Simulation summary

Q: What does RPBE//rev-vdW-DF2 give for the reaction cyclo[C(CH2CH3)(SiH)CHCHCHCH]* → cyclo[C(CH2CH3)(Si)CHCHCHCH]* + H* on Si-terminated CoSi2(111)?
A: The activation barrier from the adsorbed reactant is 0.84 eV.

Task: estimate the ωB97X-D3(BJ) result for gaseous Cr(PF3)3⁺ (sextet, cation of: tris(trifluorophosphine)chromium).
Answer: Cr-P distance (center to ligand) 2.502 Å, smallest P-Cr-P angle 119 degrees and largest P-Cr-P angle 121 degrees

Task: estimate the r2SCAN+rVV10 result for N2/c-TaN(100), clean surface, distorted (0.65 intact molecules per nm²) (remark: the thin slab distorts; the surface is metastable, as it has a lower form).
Answer: deformation energy of the surface 0.96 eV, deformation energy of the adsorbate 0.68 eV, interaction energy of the deformed adsorbate and surface -2.33 eV, nonlocal dispersion term of the adsorption energy -0.17 eV, zero-point energy change on adsorption 0.06 eV and highest harmonic wavenumber of the adsorbate 1584 cm-1

Task: estimate the rev-vdW-DF2 result for solid Cu(C15H21N2)2 (C15H21N2 has SMILES CN=C(C=C(C)[N-]CC(C)C)c1ccccc1) (molecular solid, space group: C2/c, formula units per primitive cell: 2) (remark: this method missed its lab check on differences between like compounds; melting and decomposition are ignored; this method overstates metal-organics' vapor pressures, on average over tenfold; this functional's sublimation energies depend on the pseudopotentials).
Answer: log10 of the vapor pressure in Pa (25 °C) -8.5, log10 of the vapor pressure in Pa (150 °C) 0.4, log10 of the vapor pressure in Pa (200 °C) 2.6, log10 of the vapor pressure in Pa (250 °C) 4.4 and sublimation temperature at a vapor pressure of 1 Torr 462 K

Task: estimate the DFT-r2SCAN result for off-center Cl on the Al site in CaAl2 (Fd-3m, no. 227).
Answer: relaxation volume (192-site supercell) 13.2 Å³, distance from the defect atom to the nearest Al atom 2.54 Å, displacement of the Cl defect atom from the center of its site 0.86 Å and Bader charge of the Cl defect atom -1.00 e

Q: What does scalar-relativistic ωB97M-V give for a pair of neutral Ga and Mo atoms in vacuum (lowest electronic state found, classical scattering, repulsive part of the potential, vs. center-of-mass energy) (remark: not checked against measurements)?
A: The momentum-transfer cross section (at 100 eV) is 4.27 Å², the momentum-transfer cross section (at 300 eV) is 2.64 Å², the momentum-transfer cross section (at 1000 eV) is 1.43 Å² and the momentum-transfer cross section (at 3000 eV) is 0.777 Å².

Q: What does r2SCAN+SOC give for In2Ca2SrGe (Cmcm, no. 63) (crystal structure from r²SCAN, cell edges a, b, c in order of increasing length)?
A: The ballistic conductance per area (across the (001) plane) is 0.103 ×10¹⁵ S/m², the ballistic conductance per area (across the (100) plane) is 0.380 ×10¹⁵ S/m², the ballistic conductance per area (across the (010) plane) is 0.0932 ×10¹⁵ S/m², the ballistic conductance per area (across the (110) plane) is 0.356 ×10¹⁵ S/m², the ballistic conductance per area (across the (101) plane) is 0.361 ×10¹⁵ S/m² and the ballistic conductance per area (across the (011) plane) is 0.112 ×10¹⁵ S/m².

Task: estimate the rev-vdW-DF2 result for the reaction SiIN(CH3)2* → SiN(CH3)2* + I* on Si-terminated tetragonal MoSi2(112) (remark: this method missed its lab check).
Answer: activation barrier from the adsorbed reactant 0.13 eV

Task: estimate the r2SCAN+rVV10 result for (hexafluoroacetylacetonato)(vinyltrimethylsilane)copper adsorbed on bare Cu(111) (0.67 intact molecules per nm²) (remark: partly dissociated, with a bond stretched by over 18%).
Answer: shortest bond from adsorbate Cu to surface Cu 2.45 Å, shortest bond from adsorbate O to surface Cu 2.19 Å, largest change in Cu-O bond length on adsorption 0.446 Å, largest change in Cu-C bond length on adsorption 0.146 Å and largest change in C-C bond length on adsorption -0.022 Å

Q: What does transition-state theory on rev-vdW-DF2//r2SCAN+rVV10 give for the reaction PH* → P* + H* (decomposition of an adsorbed fragment; the group's H moves to a surface Si atom that is two bonds from its site) bridging the two atoms of one dimer (Si and Si) on otherwise clean pseudomorphic Si0.5Ge0.5(001)-2×1 on Si (−2.0% in-plane strain) (slab model with a 2.36 nm² lateral cell) (remark: r2SCAN+rVV10 missed its lab check on barriers; one random arrangement of the alloy; the path was followed in a higher electronic state)?
A: The log10 of the rate constant of crossing the barrier in s⁻¹ (400 °C) is 6.1, the log10 of the rate constant of crossing the barrier in s⁻¹ (600 °C) is 7.7, the log10 of the rate constant of crossing the barrier in s⁻¹ (800 °C) is 8.7 and the log10 of the rate constant of crossing the barrier in s⁻¹ (1000 °C) is 9.3.

Task: estimate the scalar-relativistic LDA result for a pair of neutral Mn and Co atoms in vacuum (lowest-energy state found, with respect to the isolated atoms) (remark: not checked against measurements).
Answer: interaction energy (1.2 Å apart) 15.02 eV, interaction energy (1.3 Å apart) 7.192 eV, interaction energy (1.4 Å apart) 2.558 eV, interaction energy (1.5 Å apart) -0.232 eV, interaction energy (1.6 Å apart) -1.694 eV and interaction energy (1.8 Å apart) -2.600 eV

Q: What does optB88-vdW//rev-vdW-DF2 give for tetragonal palladium oxide (P42/mmc, no. 131) (remark: not checked against measurements; counts from a falsely ferromagnetic state of an element)?
A: The formation energy is -0.62 eV/atom.
Experiment gives it a formation enthalpy of -26.8 kcal/mol (standard value).